Ga19Pb2N9P12 [Cm], middle pair; DFT-r2SCAN (remark: doubtful: the cells may differ in a second way, such as a distortion that only some of them made, so their differences needn't come from the stated change); interaction energy of the pair (negative for attraction) -0.389 eV
(11-20)-oriented trigonal LaNiO6I surface [P312, no. 149], film 5.2 angstroms in thickness; SOGGA; work function 5.8 eV
tetragonal MgMn2Rh3 [P4/mmm, no. 123]; PBEsol+DMFT; largest lasting moment of a d shell in the paramagnet 3.792 μB; largest instantaneous moment of a d shell 3.926 μB
CdHg3ZnS5 [Cm], neutral S vacancy (site 2 of 5), 30-atom cell, from the pure elements; r2SCAN+rVV10; defect formation energy 1.7 eV
orthorhombic Mo5CrC6 [Imm2, no. 44], sulfur replacing carbon (next to 1 Cr and 5 Mo), sublattice concentration 1/12; r2SCAN-L; density of states within about 0.4 eV of the Fermi level 0.263 states/eV per atom
Ba2MgUO6 [Fm-3m], neutral Ba vacancy, 40-atom cell, from the pure elements; DFT-r2SCAN (remark: doubtful: it includes the strain energy of another functional's geometry); defect formation energy 9.3 eV
tetragonal Ba5Zn4Ga [P4/mmm, no. 123]; HSE12s; calculated band gap 0.0 eV
W3CoB3 [Cmcm], neutral B vacancy (9-fold site), 42-atom cell; r2SCAN+rVV10; density of states within about 0.4 eV of the Fermi level 0.431 states/eV per atom
(100)-oriented orthorhombic ordered Mg0.75Zn0.25O surface [Imm2, no. 44], film 7.0 angstroms in thickness; DFT-HSE06; calculated band gap 3.8 eV
orthorhombic YTiVIr2 [F222, no. 22]; DFT-HSE06; volume 18 Å³ per atom
hexagonal Ti4SnBiN2 [P-6m2, no. 187], neutral titanium vacancy (site 1 of 2), cell size N_atoms = 32; DFT-r2SCAN; mean outward shift of the defect site's first shell of neighbours 0.094 Å; largest shift of a host atom 0.123 Å
Ni2GeO4 [Fd-3m], Sc substituting for Ni, 1 in 8; GAM; net spin moment of the cell 13 μB; largest spin moment on one atom 1.509 μB
RbKTl2Cl4 [P2/m], neutral Cl interstitial, 32-atom cell; AM05; net spin moment of the cell 1 μB; largest spin moment on one atom 0.429 μB
(010)-oriented monoclinic aluminum telluride surface [Cc, no. 9], film 12.7 angstroms in thickness; DFT-r2SCAN; surface energy 0.3 J/m²
triclinic ordered Cd0.8Hg0.2Se0.2Te0.8 [P1, no. 1]; DFT-HSE06; calculated band gap 1.1 eV
(010)-oriented orthorhombic Cs2AgNbS4 surface [Fddd, no. 70], film 10.6 angstroms in thickness; HISS+SOC; ionization potential 5.6 eV